compound	system	method	remark	IR intensity per cell with the field normal to the surface [km/mol]
α-cristobalite SiO2(101) with 4.9 single silanols per nm²	band of the O-H stretch of weakly hydrogen-bonded OH bonded to B (one mode per cell) at the reacting site before the step B-O-H* + HfCl4 → B-O-HfCl3* + HCl (earlier: BCl3 binds at O-H and loses Cl as HCl, then H2O replaces the grafted group's Cl with OH, releasing HCl (twice)), 1.6 nm² cell	GGA-PBEsol	not checked against measurements	38